First-principles data

crystal	system	theory	remark	nuclear quadrupole coupling constant C_Q of ⁶⁷Zn [MHz]
amorphous InGaZnO4 with a low mass density of 5.53 g cm⁻³	Zn atom (bonded to 4 O; 3.58 Å from the defect) (the lower in coupling of 2 such) at interstitial H (charge +1; as a hydroxyl; nearest metals Ga at 2.3 Å, Zn at 2.6 Å, Zn at 2.9 Å, Zn at 3.6 Å and Zn at 3.6 Å)	HSE06 on r²SCAN geometries	such values missed their lab check; a learned potential made the glass; includes a lasting rearrangement of the glass	-18.0